DFT results

Within PBEsol, MnNiRhTa in I-4m2, No. 119 is found to have a volumetric mass density of 12.54 g/cm^3, a mean NN distance of 2.640 Å, a unit-cell parameter a of 3.733 Å, a lattice parameter c of 7.556 Å and an average Ni-site bond length (12 nearest neighbors) of 2.650 Å.

Ni9Si2Zn in P4/mmm, No. 123 was studied in PBEsol, where its volumetric mass density equals 8.527 g/cm^3, its mean NN distance equals 2.425 Å, its unit-cell parameter a equals 3.483 Å, its lattice parameter c equals 10.43 Å and its average Si-site bond length (12 nearest neighbors) equals 2.445 Å.

Within r2SCAN, CuIn3 in P6_3/mmc, No. 194 is found to have a volumetric mass density of 7.428 g/cm^3, a mean NN distance of 2.822 Å, a unit-cell parameter a of 7.001 Å, a lattice parameter c of 4.297 Å and a shortest interatomic distance involving Cu of 2.822 Å.

Within PBEsol, ScMnCl5 in C2/c is found to have a volumetric mass density of 2.408 g/cm^3, a mean NN distance of 2.364 Å, a unit-cell parameter a of 9.722 Å, a length of lattice vector b of 9.489 Å, a lattice parameter c of 9.573 Å and a β angle of the conventional unit cell of 120.1 °.

GaInN4ScY in Pm, No. 6 was studied in r2SCAN, where its volumetric mass density equals 5.245 g/cm^3, its mean NN distance equals 2.049 Å, its unit-cell parameter a equals 5.496 Å, its length of lattice vector b equals 3.517 Å, its lattice parameter c equals 6.134 Å and its β angle of the conventional unit cell equals 90.89 °.

In experiments on F3V (hexagonal, R-3c), the density is 3.363 g/cm³. F3V in Pm-3m, No. 221 was studied in PBEsol, where its volumetric mass density equals 3.174 g/cm^3, its mean NN distance equals 1.918 Å, its unit-cell parameter a equals 3.837 Å and its average V-site bond length (6 nearest neighbors) equals 1.918 Å.

BaO5PbZr in C2/c, No. 15 was studied in r2SCAN, where its volumetric mass density equals 6.397 g/cm^3, its mean NN distance equals 2.137 Å, its unit-cell parameter a equals 7.319 Å, its length of lattice vector b equals 10.05 Å, its lattice parameter c equals 7.850 Å and its β angle of the conventional unit cell equals 112.0 °.

MnNi2 in C2/m, No. 12 was studied in PBEsol, where its volumetric mass density equals 8.661 g/cm^3, its mean NN distance equals 2.444 Å, its unit-cell parameter a equals 8.058 Å, its length of lattice vector b equals 3.498 Å, its lattice parameter c equals 4.986 Å and its β angle of the conventional unit cell equals 109.9 °.

Within HSE06+D3, I6In2Sn in R3, No. 146 is found to have a volumetric mass density of 4.442 g/cm^3, a mean NN distance of 2.823 Å, a unit-cell parameter a of 7.665 Å and an average In-site bond length (4 nearest neighbors) of 2.769 Å.

BaSrNb2O6 in Fm-3m was studied in r2SCAN, where its volumetric mass density equals 6.242 g/cm^3, its mean NN distance equals 2.203 Å, its unit-cell parameter a equals 8.139 Å and its average Nb-site bond length (6 nearest neighbors) equals 2.035 Å.

Within r2SCAN, AsLa2SbY in Pmc2_1, No. 26 is found to have a volumetric mass density of 6.310 g/cm^3, a mean NN distance of 3.103 Å, a unit-cell parameter a of 4.327 Å, a length of lattice vector b of 8.288 Å, a lattice parameter c of 8.268 Å and an average As-site bond length (9 nearest neighbors) of 3.241 Å.

Within r2SCAN, Al4Co3Cu in Pmmm, No. 47 is found to have a volumetric mass density of 6.112 g/cm^3, a mean NN distance of 2.448 Å, a unit-cell parameter a of 2.920 Å, a length of lattice vector b of 4.019 Å, a lattice parameter c of 8.061 Å and an average Co-site bond length (8 nearest neighbors) of 2.475 Å.